{"formula": "NaTl2AlF6", "sg": "Fm-3m, No. 225", "case": "Zn-on-Tl substitution, 1 in 8", "xc": "DFT-LDA", "remark": "doubtful: it includes the strain energy of another functional's geometry", "substitution energy [eV]": 2.40}
{"formula": "D024 TiPt3", "sg": "P63/mmc", "case": "Li substituting for Pt (site 2 of 2), 1 in 24", "xc": "r2SCAN-L", "remark": "doubtful: the cell isn't fully relaxed", "substitution energy [eV]": 0.05}
{"formula": "Hf3Fe8Sn", "sg": "Cm", "case": "Mn substituting for Fe (site 2 of 4), 1 in 24", "xc": "DFT (PBEsol)", "substitution energy [eV]": 0.22}
{"formula": "ordered Cu2Te0.5Se2.5", "sg": "Pmmn, No. 59", "case": "As-on-Se substitution (next to 4 Cu), 1 in 20", "xc": "HSE06 hybrid DFT", "remark": "doubtful: it includes the strain energy of another functional's geometry", "substitution energy [eV]": 0.77}
{"formula": "Ag3In", "sg": "C2/m, No. 12", "case": "Pb-on-In substitution, 1 in 8", "xc": "MACE-MPA-0 (machine-learned potential)", "substitution energy [eV]": 0.54}
{"formula": "Ti5Al2C2N", "sg": "R-3m, No. 166", "case": "Sn-on-Ti substitution (next to 3 C), 1 in 20", "xc": "vdW-DF-cx", "remark": "doubtful: it includes the strain energy of another functional's geometry", "substitution energy [eV]": 4.21}
{"formula": "Pd6S", "sg": "P-31c, No. 163", "case": "Ni-on-Pd substitution, 1 in 36", "xc": "r2SCAN meta-GGA", "substitution energy [eV]": 0.41}
{"formula": "Mg3Sn2ZnO6", "sg": "Pm", "case": "F substituting for O (next to 1 Mg and 3 Sn), 1 in 24", "xc": "SevenNet-l3i5+D3(BJ) (machine-learned potential)", "substitution energy [eV]": -0.48}
{"formula": "Ir5Rh3", "sg": "Cmmm", "case": "Pt substituting for Rh (next to 10 Ir and 2 Rh), 1 in 12", "xc": "DFT (PBEsol)", "substitution energy [eV]": 0.30}
{"formula": "famatinite-type Cu3SbSe4", "case": "Zr-on-Sb substitution, 1 in 4", "xc": "PET-MAD-S 1.6 (machine-learned potential)", "substitution energy [eV]": -3.26}
{"formula": "Ba5Au2Ga", "sg": "Fmmm", "case": "Cu substituting for Au, 1 in 8", "xc": "PET-OMat-S (machine-learned potential)", "substitution energy [eV]": 1.48}
{"formula": "NbPt2", "sg": "Immm, No. 71", "case": "Cd-on-Pt substitution, 1 in 18", "xc": "optB88-vdW", "remark": "doubtful: it includes the strain energy of another functional's geometry", "substitution energy [eV]": 1.21}
{"formula": "γ'-MoC", "case": "In-on-Mo substitution (site 1 of 2), 1 in 16", "xc": "DFT (PBEsol)", "substitution energy [eV]": 5.53}
{"formula": "Hf2Ir", "sg": "Fd-3m, No. 227", "case": "Nb-on-Hf substitution (6-fold site), 1 in 16", "xc": "r2SCAN+SOC", "remark": "doubtful: it includes the strain energy of another functional's geometry", "substitution energy [eV]": 0.66}
{"formula": "Ti2Ir2Co2GaAl", "sg": "P-4m2, No. 115", "case": "Mg-on-Ti substitution (site 1 of 2), 1 in 8", "xc": "DFT (PBEsol)", "substitution energy [eV]": 1.06}
{"formula": "RuAl2", "sg": "I4/mmm, No. 139", "case": "Re-on-Al substitution, 1 in 18", "xc": "HSE06 hybrid DFT", "remark": "doubtful: it includes the strain energy of another functional's geometry", "substitution energy [eV]": 2.68}
{"formula": "Na", "sg": "Im-3m", "case": "Zr substituting for Na, 1 in 32", "xc": "DFT (PBEsol)", "remark": "doubtful", "substitution energy [eV]": 3.28}
{"formula": "LiNbO3-type MgTiO3", "sg": "R3c, No. 161", "case": "vanadium-on-Ti substitution, 1 in 8", "xc": "DFT (PBEsol)", "substitution energy [eV]": 2.56}
{"formula": "HfVSi2O7", "sg": "C2, No. 5", "case": "N-on-O substitution (site 1 of 4), 1 in 21", "xc": "r2SCAN meta-GGA", "substitution energy [eV]": 3.61}
{"formula": "Sr2HgP2", "sg": "Cmc21", "case": "Sb substituting for P (8-fold site), 1 in 12", "xc": "HSE06 hybrid DFT", "substitution energy [eV]": 0.24}
{"formula": "stishovite (SiO2)", "case": "Pb-on-Si substitution, 1 in 16", "xc": "r2SCAN meta-GGA", "substitution energy [eV]": 9.08}
{"formula": "Na2LiAu3", "sg": "P6_3/mmc, No. 194", "case": "Ag-on-Na substitution, 1 in 12", "xc": "r2SCAN meta-GGA", "substitution energy [eV]": 0.65}
{"formula": "CuMnZrS4", "sg": "Imma, No. 74", "case": "Te-on-S substitution (next to 1 Cu, 1 Mn and 2 Zr), 1 in 16", "xc": "MACE-MPA-0 (machine-learned potential)", "substitution energy [eV]": 1.20}
{"formula": "PbSnS2", "sg": "R-3m, No. 166", "case": "Ga-on-Sn substitution, 1 in 8", "xc": "r2SCAN-L", "remark": "doubtful: it includes the strain energy of another functional's geometry", "substitution energy [eV]": 0.43}
{"formula": "Ca4Au5Si3", "sg": "Cm", "case": "Sb substituting for Si (site 3 of 3), 1 in 9", "xc": "HSE06 hybrid DFT", "substitution energy [eV]": -0.25}
{"formula": "Hf4O", "sg": "C2/c, No. 15", "case": "W-on-Hf substitution (14-fold site), 1 in 24", "xc": "optB88-vdW", "remark": "doubtful: it includes the strain energy of another functional's geometry", "substitution energy [eV]": 1.92}
{"formula": "stannite Cu2CdSnTe4", "case": "W-on-Cd substitution, 1 in 4", "xc": "r2SCAN+rVV10", "substitution energy [eV]": 3.50}
{"formula": "Ta3W3B4", "sg": "Cm", "case": "N substituting for B (site 1 of 3), 1 in 12", "xc": "DFT (PBEsol)", "substitution energy [eV]": 1.91}
{"formula": "Pd2InF8", "sg": "C2/m, No. 12", "case": "Cl-on-F substitution (site 3 of 3), 1 in 24", "xc": "SevenNet-l3i5 (machine-learned potential)", "substitution energy [eV]": 1.54}
{"formula": "ordered Hg0.5Zn0.5Te", "sg": "Pmn2_1, No. 31", "case": "Bi-on-Te substitution (next to 3 Hg and 1 Zn), 1 in 16", "xc": "DFT (PBEsol)", "substitution energy [eV]": 1.30}
{"formula": "In3Ga5N8", "sg": "Cm", "case": "Zn substituting for In (site 2 of 3), 1 in 6", "xc": "HSE06 hybrid DFT", "substitution energy [eV]": 1.62}
{"formula": "HfPtSi", "sg": "Pnma, No. 62", "case": "Nb-on-Hf substitution, 1 in 8", "xc": "optB88-vdW", "remark": "doubtful: it includes the strain energy of another functional's geometry", "substitution energy [eV]": 0.91}